Computed values

F-terminated Si(100)-(2×1) (one F per dimer atom), etch step F(g) → F (on the site's neighbour Si), with the surface's Si-Si parted (the first reaction of F• near the Si-Si back bond of (*Ge)(*Si)(*SiF)SiF; Ge in place of one of the site's Si neighbours), periodic slab with a lateral area of 1.18 nm²; r2SCAN+rVV10; length of the new silicon–fluorine bond in the reaction product: 1.64 Å